Pb₂Cs₃F₁₁ (I4/mmm, no. 139) by DFT (r2SCAN) → V/N 22.5 Å^3/atom
Au₂Pd₉Mg₁₀ (I4/mmm, no. 139), (001) surface plane by DFT (r2SCAN) → work function Φ 4.86 eV
Th2Cu2In (P4/mbm) by DFT (r2SCAN) → magnetization M 0.00 μ_B/atom
CsCl-type iron rhodium, H in an interstitial position by DFT (r2SCAN) → Eb of one added H atom -0.49 eV, volume occupied by a single inserted H atom 2.5 Å³, H-induced change in net cell magnetic moment (one atom added) -0.75 μ_B, decrease in total magnetic moment on adding one H atom 0.75 μ_B
CsTaV2O8 (P21/m) by DFT (r2SCAN) → magnetization M 0.00 μ_B/atom
C15b Ni₄MgLa by r2SCAN+rVV10 → formation enthalpy -0.23 eV/atom
ZnBa₂AsN (P4/mmm, no. 123) by r2SCAN+rVV10 → magnetization M 0.00 μ_B/atom
GaZn₂Se₃I (P1, no. 1) by hybrid DFT (HSE06) → calculated energy gap 2.50 eV
As₃O₄I (P2/c, no. 13) by DFT (r2SCAN) → V/N 17.3 Å^3/atom
Si: silicon with 3 B and 1 Ga added, and 3 Si removed, structure fc012e by PBEsol → E − E_initial -0.67 eV
PtPdSi (C2/m, no. 12) by DFT (r2SCAN) → volumetric mass density 11.86 g/cm^3, formation energy with respect to competing phases 32 meV/atom, atomization energy per atom 5.52 eV/atom, electronic density of states at the Fermi level N(EF) 0.30 per eV per atom
PbCs₂Br₆ (P2₁/c, no. 14) by r2SCAN+rVV10 → V/N 38.9 Å^3/atom
beta-trigermanium tetranitride, (21-30) surface plane by r2SCAN+rVV10 → work function Φ 5.31 eV
TaLaO₂F₄ (I4/m, no. 87) by DD-RSH-CAM with spin-orbit coupling → calculated energy gap 6.96 eV
Hf2N2Po (P63/mmc) by r2SCAN+rVV10 → elastic bulk modulus 141 GPa, modulus of rigidity 63 GPa, Young's modulus (Y) 164 GPa
Ruddlesden–Popper SnCs₂I₂Cl₂ (I4/mmm, no. 139), (110) surface plane by vdW-DF-cx → specific surface energy 0.18 J m-2